CrNi6Sn [P4/mmm, #123]; DFT-r2SCAN; highest magnetic moment on any atom: 2.36 μ_B; μ_0M: 0.27 T; unsigned degree of spin polarisation at E_F: 47 %; energy of the lowest non-ferromagnetic order relative to the ferromagnetic state: 36 meV per magnetic atom
IrSbSe4 [P-1, #2]; DFT-HSE06; calculated lowest direct bandgap: 1.26 eV
Ga2GeSe [I-42d]; r2SCAN+rVV10; m_h* along the heaviest direction: 0.57 m₀; VB1–VB2 splitting at the VBM: 0.00 eV; minimum energy spacing between the highest and second-highest valence bands near the band edge: 0.00 eV; magnitude of the exchange splitting of the valence band edge: 0.00 eV
RaCu2O2 [I41/amd, #141], (103) slab; DFT-r2SCAN; surface energy σ: 0.7 J m-2
CaAg2Al [Pnma, #62]; DFT-r2SCAN; atomic volume: 21 Å3/atom
Na2CuAs [Cmcm, #63]; HSEsol; atomic volume: 21 Å3/atom
Hf2Ti2C3 [R-3m, #166]; anisotropic Eliashberg theory in PBEsol; critical temperature within the anisotropic Migdal–Eliashberg formalism: 0.0 K
CaMn2O4 marokite; DFT-HSE06; calculated bandgap energy: 3.8 eV
HgBiAs [R3m, #160]; r2SCAN+rVV10; mass per unit volume: 9.11 g/cm³; E_hull (compound itself excluded from the hull): 104 meV per atom; cohesive energy E_c: 2.04 eV per atom; total DOS at the Fermi energy: 0.171 per eV per atom
KCuZrSe3 [Cmcm, #63]; a fit to the RPA's screening (on r2SCAN's bands); screening parameter μ: 1.21 Å⁻¹
Hf3Se2 [P63/mmc]; vdW-DF-cx; calculated bandgap energy: 0.0 eV
CsW2O6 [Fd-3m], (311) surface; DFT-r2SCAN; surface energy σ: 0.7 J m-2
orthorhombic magnesium germanium nitride [Pna21, #33]; Boltzmann equation in the hybrid HSE06; coherence fraction κ_C/κ_L at 300 K (HSE06, BTE): 0.43 %; max/min LTC anisotropy at 300 K (DFT-HSE06 + BTE): 1.08; phonon thermal conductivity κ_ph at 300 K in the direction of poorest heat conduction, calculated with HSE06: 64.2 W m-1 K-1; phonon ⟨Γ/ω⟩ at 300 K (HSE06, BTE): 0.40 %; average lattice thermal conductivity at 300 K from the Boltzmann transport equation (HSE06): 67.02 W m-1 K-1
Ti3SnO8 [Cmmm, #65], (100) slab; DFT-r2SCAN; VBM depth below vacuum: 7.7 eV
Ti5Ir [Cmmm]; DFT-r2SCAN; highest magnetic moment on any atom: 1.00 μ_B; μ_0M: 0.00 T; unsigned degree of spin polarisation at E_F: 0.00 %; energy of the lowest non-ferromagnetic order relative to the ferromagnetic state: -21 meV per magnetic atom
CaBeO2 [P212121], (010) surface; DFT-r2SCAN; VBM depth below vacuum: 5.3 eV
double perovskite strontium yttrium tantalate; r2SCAN with the gap of HSE06, with independent particles; n_max at 633 nm: 1.99
Sc2BiTe [Pbcm, #57]; linear response in r2SCAN; electron-phonon coupling constant: 0.21
alpha-hafnium oxide phosphate; DFT-r2SCAN; mean sound velocity (Debye average): 3.35 km s⁻¹; max. P-wave velocity V_P over all directions: 8.69 km s⁻¹; slowest speed of sound in any crystal direction: 2.49 km s⁻¹; polycrystalline acoustic impedance: 30.2 MRayl; minimum lattice thermal conductivity at 300 K (Cahill model): 1.04 W m-1 K-1
L12 VIr3; DFT-r2SCAN; mass per unit volume: 18.85 g/cm³; E_hull (compound itself excluded from the hull): 19 meV per atom; cohesive energy E_c: 7.05 eV per atom; total DOS at the Fermi energy: 0.44 per eV per atom
TiNb4C4 [C2/m], spin-orbit: if heavy; DFT-r2SCAN; electrical resistivity due to phonon scattering at 300 K in the direction of highest conductivity (r²SCAN plus any spin-orbit coupling correction): 17.83 μΩ·cm; ρ_max/ρ_min over directions (r2SCAN, SOC-corrected where applicable): 1.79; phonon-limited electrical resistivity at 77 K from the Ziman formula: 1.79 μΩ·cm; d ln ρ_e-ph/dT at T = 300 K (r2SCAN, SOC-corrected where applicable): 0.450 % per K; τ_Drude (300 K, r2SCAN, SOC-corrected where applicable): 16.3 fs; Drude plasma energy at the r2SCAN level, with any correction for the spin-orbit interaction: 3.71 eV
barium cadmium tantalate [P-3m1, #164]; r2SCANh, of the electrons alone, at long wavelengths; n_max − n_min: 0.021; refractive index (RI): 2.049
Hf2RhAu3 [P4mm, #99]; DFT-r2SCAN; shear modulus μ: 46 GPa; elastic modulus: 127 GPa
KGaPH [P3m1, #156]; DFT-HSE06; calculated lowest direct bandgap: 2.71 eV; calculated band-gap energy (incl. SOC): 2.68 eV; mass per unit volume: 2.90 g/cm³; E_hull (compound itself excluded from the hull): -40 meV per atom